* Co2AlSi2 [P-3m1, trigonal]: DFT-PBEsol unit-cell parameter a 3.892 Å, lattice parameter c 4.577 Å, crystallographic density Dx 5.560 g/cc, average nearest-neighbor distance 2.269 Å
* NaBiSn2O6 [R3, rhombohedral], at 4 GPa: DFT (LDA) unit-cell parameter a 5.577 Å, lattice parameter c 13.70 Å, crystallographic density Dx 7.633 g/cc, average nearest-neighbor distance 2.083 Å, average of the 6 shortest interatomic distances from the Sn site 2.047 Å
* Mn2FeNi [P2/m], +0.8% biaxial strain in the (001) plane: DFT-PBE (remark: doubtful) unit-cell parameter a 4.403 Å, lattice parameter b 2.545 Å, lattice parameter c 4.374 Å, crystallographic density Dx 8.104 g/cc, average nearest-neighbor distance 2.509 Å, minimum first-shell coordination distance d_min of Ni 2.509 Å
* ordered Sc0.25In0.5Ga0.25N [P3m1, trigonal]: DFT-PBEsol unit-cell parameter a 3.445 Å, lattice parameter c 11.01 Å, crystallographic density Dx 5.876 g/cc, average nearest-neighbor distance 2.058 Å
* TaMo5N6 [C2/m, monoclinic], +2.4% uniaxial strain along [010]: DFT-PBEsol unit-cell parameter a 12.31 Å, lattice parameter b 2.913 Å, lattice parameter c 7.477 Å, crystallographic density Dx 10.25 g/cc, average nearest-neighbor distance 2.161 Å, minimum first-shell coordination distance d_min of N 2.147 Å
* tetragonal BiOI [P4/nmm], +0.8% biaxial strain in the (001) plane: PBE+D3(BJ) unit-cell parameter a 4.033 Å, lattice parameter c 9.036 Å, crystallographic density Dx 7.951 g/cc, average nearest-neighbor distance 2.700 Å, minimum first-shell coordination distance d_min of I 3.379 Å, maximum first-shell bond length around iodine 4.265 Å; vs measured: unstrained BiOI (P4/nmm): density 7.922 g/cm³; unstrained BiOI (E0_1 type, P4/nmm): a = 4.02, c = 9.16 Å
* Pd2Au [Cmcm, orthorhombic], at 4 GPa: DFT-PBEsol unit-cell parameter a 3.907 Å, lattice parameter b 11.79 Å, lattice parameter c 3.915 Å, crystallographic density Dx 15.10 g/cc, average nearest-neighbor distance 2.757 Å, minimum first-shell coordination distance d_min of Au 2.754 Å
* ZnIn6GeN8 [P3m1, trigonal]: DFT-PBE unit-cell parameter a 6.996 Å, lattice parameter c 5.656 Å, crystallographic density Dx 6.504 g/cc, average nearest-neighbor distance 2.040 Å, minimum first-shell coordination distance d_min of Zn 2.032 Å, maximum first-shell bond length around zinc 2.061 Å